Q: What does DFT (r2SCAN) give for DyCoSi (space group Pnma) (remark: 4f levels left out)?
A: The theoretical electronic band gap is 0.00 eV.

Q: What does r2SCAN+rVV10 give for BiCsTe2 (space group P63/mmc)?
A: The theoretical electronic band gap is 1.39 eV.